Within r2SCAN+rVV10, quasi-harmonic to first order, Zn2PN3 (space group Cmc21) is found to have a mean α_L (r²SCAN, 300–1000 K) of 6.4 ppm/K, a constant-volume thermal pressure coefficient at 300 K from the r2SCAN functional of 2.84 MPa/K, a r2SCAN-calculated mean Grüneisen constant at 300 K of 1.08 and a mean linear thermal expansion coefficient at 300 K from r2SCAN of 4.9 ppm/K.
BaDyCuTe3 (barium dysprosium copper telluride) (space group Cmcm, no. 63) was studied in r2SCAN+rVV10, quasi-harmonic to first order, where its mean α_L (r²SCAN, 300–1000 K) equals 15.2 ppm/K, its constant-volume thermal pressure coefficient at 300 K from the r2SCAN functional equals 1.87 MPa/K, its r2SCAN-calculated mean Grüneisen constant at 300 K equals 1.42 and its mean linear thermal expansion coefficient at 300 K from r2SCAN equals 15.0 ppm/K.
Within r2SCAN+rVV10, quasi-harmonic to first order, Al2GeN4Zn (space group I-42m, no. 121) is found to have a mean α_L (r²SCAN, 300–1000 K) of 5.2 ppm/K, a constant-volume thermal pressure coefficient at 300 K from the r2SCAN functional of 2.08 MPa/K, a r2SCAN-calculated mean Grüneisen constant at 300 K of 0.83, a mean linear thermal expansion coefficient at 300 K from r2SCAN of 3.5 ppm/K, a linear thermal expansion coefficient along the a axis at 300 K (r2SCAN) of 3.7 ppm/K and a linear thermal expansion coefficient along the b axis at 300 K (r2SCAN) of 3.7 ppm/K.
Ba2Zn2Sb3 (barium zinc antimonide) (space group C2/m, no. 12) was studied in r2SCAN+rVV10, quasi-harmonic to first order, where its mean α_L (r²SCAN, 300–1000 K) equals 15.2 ppm/K, its constant-volume thermal pressure coefficient at 300 K from the r2SCAN functional equals 1.83 MPa/K, its r2SCAN-calculated mean Grüneisen constant at 300 K equals 1.41 and its average linear thermal expansion coefficient at 300 K (dispersion-corrected r2SCAN) equals 14.97 ppm/K.
Within r2SCAN+rVV10, quasi-harmonic to first order, AlCuSeTe (space group Cc, no. 9) is found to have a mean α_L (r²SCAN, 300–1000 K) of 8.9 ppm/K, a constant-volume thermal pressure coefficient at 300 K from the r2SCAN functional of 1.62 MPa/K, a Grüneisen γ (300 K, r²SCAN + dispersion correction) of 1.015 and a mean linear thermal expansion coefficient at 300 K from r2SCAN of 8.3 ppm/K.
Ge3As2P (space group C2/m) was studied in r2SCAN+rVV10, quasi-harmonic to first order, where its mean α_L (r²SCAN, 300–1000 K) equals 6.9 ppm/K, its constant-volume thermal pressure coefficient at 300 K from the r2SCAN functional equals 0.45 MPa/K, its r2SCAN-calculated mean Grüneisen constant at 300 K equals 0.27, its mean linear thermal expansion coefficient at 300 K from r2SCAN equals 6.6 ppm/K, its linear thermal expansion coefficient along the a axis at 300 K (r2SCAN) equals 7.7 ppm/K and its linear thermal expansion coefficient along the b axis at 300 K (r2SCAN) equals 6.0 ppm/K.